Computed values

We ran r2SCAN + Kubo-Greenwood on PBEsol geometries on random substitution of aluminum by copper in Al3Sc [Pm-3m] (mean over directions with stationary atoms, defect-to-lattice-site ratio 5.8:100, or 8% of the aluminum positions) and found that its residual resistivity is 23.6 μΩ cm and its residual resistivity per defect concentration is 4.1 μΩ cm per % of sites.